amorphous In-Ga oxide (In:Ga = 1:1), O atom (bonded to 2 In and 1 Ga at 1.83 to 2.21 Å), defect-free, quenched sample 8
functional: LAK on r2SCAN geometries
remark: such values missed their lab check; a learned potential made the glass
C_Q (e²qQ/h) of ¹⁷O: 4.20 MHz

amorphous ternary oxide containing gallium and zinc in a mole ratio of 1 to 5, O atom (bonded to 1 Ga and 3 Zn; 3.36 Å from the defect) at interstitial H (charge -1; as H on metal; nearest metals Zn at 1.6 Å, Ga at 2.6 Å, Zn at 2.7 Å, Zn at 3.0 Å and Ga at 3.0 Å)
functional: r2SCAN
remark: such values missed their lab check; a learned potential made the glass; usually not the lowest form at this charge; includes a lasting rearrangement of the glass
C_Q (e²qQ/h) of ¹⁷O: 1.45 MHz
quadrupole asymmetry parameter η: 0.77

In-Ga-Zn oxide (amorphous, 5:1:3 metal atomic ratio), O atom (bonded to 3 In and 1 Zn; 3.78 Å from the defect) at an O vacancy with one H 3.7 Å away (charge +1; as H on metal; the missing O was bonded to 3 In and 1 Zn; the metals nearest to the vacant site are Zn at 1.6 Å, In at 2.1 Å, In at 2.6 Å, Zn at 3.0 Å and In at 3.0 Å)
functional: r2SCAN
remark: such values missed their lab check; a learned potential made the glass
C_Q (e²qQ/h) of ¹⁷O: -1.33 MHz
quadrupole asymmetry parameter η: 0.38

amorphous ternary oxide containing gallium and zinc in a mole ratio of 5 to 1, O atom (bonded to 3 Ga; 3.79 Å from the defect) at interstitial H (charge +1; as a hydroxyl; nearest metals Ga at 2.4 Å, Ga at 2.4 Å, Ga at 2.4 Å, Ga at 2.5 Å and Ga at 2.9 Å)
functional: LAK on r2SCAN geometries
remark: such values missed their lab check; a learned potential made the glass
C_Q (e²qQ/h) of ¹⁷O: 4.71 MHz

amorphous ternary oxide containing indium and gallium in a mole ratio of 1 to 5, O atom (bonded to 3 Ga; 2.53 Å from the defect) at an O vacancy holding one H (charge -1; as H on metal; the missing O was bonded to 3 Ga; nearest metals Ga at 1.6 Å, Ga at 1.8 Å, Ga at 2.5 Å, Ga at 3.4 Å and Ga at 3.6 Å)
functional: r2SCAN
remark: such values missed their lab check; a learned potential made the glass; metals trap two of the electrons, and in HSE06 such forms are almost never as stable as charge +1
C_Q (e²qQ/h) of ¹⁷O: 5.70 MHz
quadrupole asymmetry parameter η: 0.24

amorphous In-Ga-Zn oxide (In:Ga:Zn = 1:1:4), O atom (bonded to 1 Ga and 3 Zn; to 1 Ga and 2 Zn without the defect; 2.63 Å from the defect) at interstitial H (charge -1; as H on metal; nearest metals Zn at 1.6 Å, Zn at 1.7 Å, Ga at 3.0 Å, Ga at 3.1 Å and Zn at 3.6 Å)
functional: r2SCAN
remark: such values missed their lab check; a learned potential made the glass; usually not the lowest form at this charge
C_Q (e²qQ/h) of ¹⁷O: -2.59 MHz
quadrupole asymmetry parameter η: 0.80

In-Ga-Zn oxide (amorphous, 2:3:1 metal atomic ratio), O atom (bonded to 2 In and 1 Ga at 1.84 to 2.25 Å), defect-free, melt-quenched sample 6
functional: r2SCAN with semicore states
remark: such values missed their lab check; a learned potential made the glass
C_Q (e²qQ/h) of ¹⁷O: 4.45 MHz

In-Ga-Zn oxide (amorphous, 3:2:1 metal atomic ratio), O atom (bonded to 2 In and 2 Ga; 2.57 Å from the defect) at an O vacancy holding one H (charge +1; as H on metal; the missing O was bonded to 2 In and 1 Ga; nearest metals Ga at 1.8 Å, In at 2.2 Å, In at 2.3 Å, In at 3.6 Å and Ga at 3.7 Å)
functional: r2SCAN
remark: such values missed their lab check; a learned potential made the glass
C_Q (e²qQ/h) of ¹⁷O: 1.03 MHz
quadrupole asymmetry parameter η: 0.72

In-Ga-Zn oxide (amorphous, 1:2:1 metal atomic ratio), O atom (bonded to 2 Ga and 2 Zn; 3.63 Å from the defect) at an O vacancy holding two H (charge 0; as two H on metals; the missing O was bonded to 2 In, 1 Ga and 1 Zn; nearest metals Zn at 2.1 Å, In at 2.2 Å, Ga at 2.3 Å, In at 2.4 Å and In at 3.3 Å)
functional: r2SCAN
remark: such values missed their lab check; a learned potential made the glass
C_Q (e²qQ/h) of ¹⁷O: 1.75 MHz
quadrupole asymmetry parameter η: 0.79

amorphous ternary oxide containing indium and zinc in a mole ratio of 1 to 5, O atom (bonded to 1 In and 3 Zn at 1.96 to 2.12 Å), defect-free, melt-quenched sample 6
functional: r2SCAN with semicore states
remark: such values missed their lab check; a learned potential made the glass; the sign means little, as η is near 1
C_Q (e²qQ/h) of ¹⁷O: 1.03 MHz

amorphous In-Ga-Zn oxide (In:Ga:Zn = 1:3:2), O atom (bonded to 2 Ga and 1 Zn; 3.81 Å from the defect) (the lower in coupling of 2 such) at an O vacancy with one H 3.8 Å away (charge -1; as H on metal; the missing O was bonded to 3 Ga; the metals nearest to the vacant site are Ga at 1.4 Å, In at 2.1 Å, Zn at 2.4 Å, Ga at 3.3 Å and Ga at 3.4 Å)
functional: r2SCAN
remark: such values missed their lab check; a learned potential made the glass; metals trap two of the electrons, and in HSE06 such forms are almost never as stable as charge +1
C_Q (e²qQ/h) of ¹⁷O: -6.20 MHz
quadrupole asymmetry parameter η: 0.69

amorphous ternary oxide containing indium and gallium in a mole ratio of 1 to 2, O atom (bonded to 1 In and 2 Ga at 1.84 to 2.15 Å) (the lower in coupling of 2 such), defect-free, melt-quenched sample 7
functional: LAK on r2SCAN geometries
remark: such values missed their lab check; a learned potential made the glass
C_Q (e²qQ/h) of ¹⁷O: 4.55 MHz